{"compound": "GaN", "space_group": "P63mc, hexagonal", "system": "Ca_Ga at the perfect basal screw dislocation, Burgers vector 1/3⟨11-20⟩, line along ⟨11-20⟩, core structure: shuffle set, in the middle of a six-membered ring, one defect per 12.7 Å of line", "method": "DFT (r2SCAN)", "remark": "not checked against measurements", "Fermi level above the bulk VBM at which the defect at the core changes between charge states 0 and -1 [eV]": 0.40, "Fermi level above the bulk VBM at which the defect in the bulk changes between charge states 0 and -1 [eV]": 0.19}
{"compound": "α-cristobalite SiO2(101) with 4.9 single silanols per nm²", "system": "reaction O-H* + BCl3 + pyridine → O-BCl2* + pyridine·HCl (first ligand exchange), 1.63 nm² cell", "method": "HSE06-D3(BJ)//r2SCAN+rVV10 with a ωB97M-V cluster correction", "remark": "r2SCAN+rVV10 missed its lab check on barriers; a higher saddle may lie on the way; the saddle covers only a later part of the step; the saddle covers only part of the step", "back-reaction barrier from the surface-bound products [eV]": 0.04}
{"compound": "4H-CSi", "system": "Si-site Ag (Ag_Si), 4H polytype, charge -1, spin 1, on the hexagonal site of Si, about C3v symmetry, nucleus: Si with 4 C at 1.83 to 1.89 Å, 1.83 Å from the atom with the most spin, mean of 3 alike", "method": "r2SCAN on HSE06 geometries", "spin density integrated over the atom's Voronoi cell [electrons]": 0.001}
{"compound": "HfO2 (amorphous, 6.7 surface OH per nm²)", "system": "C atom (in CH4AlO; bonded to 3 H and Al) of the adsorbed product of the step O-AlMe2* + H2O → O-AlMe(OH)* + CH4 (earlier: AlMe3 monomer binds at O-H and loses Me as CH4), coverage 0.84 per nm²", "method": "HSE06 ΔSCF on r2SCAN+rVV10 geometries", "remark": "not checked against measurements; one small patch, and a learned potential made the glass; the product may have lower forms", "ΔBE(C 1s) vs. C bonded to 3 H and Al in AlMe3(g) [eV]": -1.26}
{"compound": "Si2Zr", "space_group": "Cmcm, orthorhombic", "system": "Ni in solid solution, rich limits set by the pure elements or spontaneous vacancies, ignoring other compounds", "method": "DFT (r2SCAN)", "remark": "not checked against measurements", "activation energy for interstitial diffusion at equilibrium under Zr-rich conditions, referenced to the most stable site [eV]": 3.11, "activation energy for interstitial diffusion at equilibrium under Si-rich conditions, referenced to the most stable site [eV]": 3.11}
{"compound": "H_O (one H in an O vacancy) in amorphous In2O3, modelled in 150-atom cells", "system": "mean over sites", "method": "DD-PBE0", "remark": "a learned potential made the glass; not checked against measurements; in r2SCAN it would probably ionise first at most sites", "lowest elementary-step migration energy of metal-bound H to another metal, charge +1 [eV]": 1.36}
{"compound": "zincite (OZn)", "system": "complex formed by Zn-site In and an O-site vacancy (In_Zn–V_O), net spin 1 μB at charge +2 and 0 μB at charge +1", "method": "HISS", "remark": "one charge is never the lowest (negative U); the pair isn't bound at some charges; this method missed its lab check", "E(+2/+1) - E_VBM [eV]": 1.09, "E_CBM - E(+2/+1) [eV]": 2.37}
{"compound": "polar Pca2₁ phase of HfO2 with 3.12 cat.% Y and 3.12 cat.% V", "system": "stress-free, one quasi-random Hf30YVO64 cell, single domain, axis 1 the long one and 3 along the polarization as counted from fluorite", "method": "r2SCAN+rVV10", "remark": "not checked against measurements", "piezoelectric tensor component e33 [C m⁻²]": -1.64, "piezoelectric tensor component e31 [C m⁻²]": -2.41, "piezoelectric tensor component e32 [C m⁻²]": -1.80, "piezoelectric tensor component e15 [C m⁻²]": -0.39, "piezoelectric tensor component e24 [C m⁻²]": 0.61}
{"compound": "Al2Pt", "space_group": "Fm-3m, cubic", "system": "vacancy-assisted Na migration, on Al's site, paired with a vacancy of Al", "method": "optB86b-vdW on r2SCAN geometries", "remark": "the same calculation in r2SCAN missed its lab check", "extrinsic diffusion activation energy (fixed vacancy concentration) [eV]": 0.59}
{"compound": "Al7BN8", "space_group": "Cm, monoclinic", "system": "Al-site Co (Co_Al), an ordered alloy, on the 4b site with 4 N neighbours at a mean 1.90 Å", "method": "DFT (r2SCAN)", "no. of unpaired e⁻ (charge +3)": 3, "no. of unpaired e⁻ (charge +2)": 0.0, "no. of unpaired e⁻ (charge 0)": 4, "no. of unpaired e⁻ (charge -1)": 3, "no. of unpaired e⁻ (charge -2)": 2, "on-site magnetic moment of Co in the +3 charge state, integrated over the PAW sphere [Bohr magnetons]": 2.35}
{"compound": "perovskite-type BaTiO3 in which sodium replaces 4 of the barium atoms and niobium replaces 4 of the titanium atoms in 8 formula units", "system": "one quasi-random cell, stress-free, space group Cc, pseudocubic axes a ≤ b ≤ c", "method": "DFT-PBEsol", "remark": "not checked against measurements; includes local shifts around the defects", "mean polar displacement Δ_Ti along a [Å]": 0.103, "site-averaged Ti polar displacement δ_b [Å]": 0.115, "average c-axis polar displacement of titanium atoms [Å]": 0.115}
{"compound": "Si-site Ge near the boundary between SiO2 and polar-face 4H-SiC", "system": "1.4 Å into the 4H-SiC from interface 2, the C face, (000-1), of 4H-SiC against SiO2, at a site bonded to 4 C", "method": "HISS", "remark": "one site in one model; shallow levels aren't counted", "lowest-energy charge state throughout the 4H-SiC gap [e]": 0.00}